Calculations on Fe4PtAl5 in P4/mmm with GGA-PBEsol yield a volume of 12.0 Å³/atom.
With r²SCAN, we obtain for Ba2OTe in P4/nmm (-3% biaxial strain in (001), no Poisson relaxation) a direction-averaged hole mass mh (harmonic mean) of 0.499 m0, a median optical transition energy E_med of 6.053 eV, an E_strained − E_unstrained of 22.50 meV atom⁻¹ and a mean biaxial stress (tension positive) of -3.802 GPa.
With revPBE0, we obtain for Zn2Hg2MgTe5 in C2221 a calculated Eg (direct) of 1.774 eV.
Calculations on BaIn6Sn2 in P4/mmm with GGA-PBEsol yield a volume of 28.6 Å³/atom.
Calculations on PbCl2-type CdF2 (under biaxial strain of +1% in the (010) plane) with GGA-PBEsol (remark: doubtful) yield a direction-averaged hole mass mh (harmonic mean) of 5.434 m0.
With GGA-PBEsol, we obtain for Ni2Fe3Mn2 in I4mm (remark: doubtful) a DOS near EF (about ±0.2 eV) of 1.132 states/eV per atom, a spin polarization P close to the Fermi level of -20.57 % and a largest on-site spin moment of 2.283 μB.
With r²SCAN, we obtain for ilmenite-type TiNiO3 an electron effective mass of 2.25 m0.
With LDA, we obtain for NaRhS2 in R-3m a direction-averaged hole mass mh (harmonic mean) of 1.325 m0.